Computed values

| Formula | Symmetry | System | Functional | Remark | Result |
|---|---|---|---|---|---|
| orthorhombic chromium monoboride | - | +1.5% shear, axes [001] and [010] | r2SCAN | - | density of states within about 0.2 eV of the Fermi energy 0.604 states/eV per atom; avg. Fermi velocity vF 3.608 10⁵ m/s; energy difference ΔE with respect to the unstrained lattice 1.396 meV per atom; τ 3.620 GPa |
| Sn₂GePb | P6̄m2, hexagonal | biaxially strained by -0.8% in the (101̄0) plane | PBEsol | - | density of states within about 0.2 eV of the Fermi energy 0.193 states/eV per atom; energy difference ΔE with respect to the unstrained lattice 1.120 meV per atom; direction-averaged in-plane stress σip (positive for tension) -0.600 GPa |
| Nb₃BC₃ | Imm2, orthorhombic | - | PBEsol | - | density of states within about 0.2 eV of the Fermi energy 0.339 states/eV per atom |
| ZnP₂ (zinc diphosphide) | R3m, rhombohedral | biaxially strained by +1% in the (112̄0) plane | MS2 | - | density of states within about 0.2 eV of the Fermi energy 0.311 states/eV per atom; avg. Fermi velocity vF 9.625 10⁵ m/s |
| Ti4GeC2P | P-6m2 | +1% uniaxial strain along [11-20] | MS-B86bl | - | density of states within about 0.2 eV of the Fermi energy 0.377 states/eV per atom |
| NiAuSn4 | P4/mmm | - | PBEsol | - | density of states within about 0.2 eV of the Fermi energy 0.431 states/eV per atom |
| Mn₂Hf₂CSi₂ | I4/mmm, tetragonal | - | LDA | - | density of states within about 0.2 eV of the Fermi energy 0.687 states/eV per atom; spin polarization near the Fermi level -23.90 %; maximum spin magnetic moment on a single atom 0.743 μB |
| La₄AsPTe₂ | Pmm2, orthorhombic | biaxially strained by -2% in the (001) plane | optB88-vdW | - | density of states within about 0.2 eV of the Fermi energy 0.303 states/eV per atom |
| Mn₃CoNi₄ | P4/mmm, tetragonal | biaxially strained by +3% in the (001) plane | TASK | - | density of states within about 0.2 eV of the Fermi energy 0.486 states/eV per atom; spin polarization near the Fermi level -46.22 %; maximum spin magnetic moment on a single atom 3.731 μB |
| HfFeAl₅ | P4/mmm, tetragonal | - | rVV10 | doubtful: the average over energy may be far from the value at the Fermi level itself, and can even change the other way | density of states within about 0.2 eV of the Fermi energy 0.391 states/eV per atom |
| Ag8Pb | I4/mmm | - | vdW-DF2 | doubtful | density of states within about 0.2 eV of the Fermi energy 0.267 states/eV per atom |
| Fe₂Pd₃Ni₃ | Pmmm, orthorhombic | - | r2SCAN | - | density of states within about 0.2 eV of the Fermi energy 0.606 states/eV per atom; spin polarization near the Fermi level -55.25 %; Voigt–Reuss–Hill shear modulus 82.36 GPa; isotropic Young's modulus in the Voigt–Reuss–Hill (VRH) scheme 216.4 GPa; maximum spin magnetic moment on a single atom 3.421 μB; polycrystalline Poisson's ratio ν (Hill average) 0.314 |